Computed values

At the ωB97X-D3(BJ) level, the gas-phase insertion reaction of GeH₂ with AlCl₃ giving Al(GeH₂Cl)Cl₂ (remark: the bond is only partly broken in the product) shows a Hirshfeld charge of the aluminum atom in the product of 0.36 e and a Hirshfeld charge of the germanium atom in the product of 0.22 e.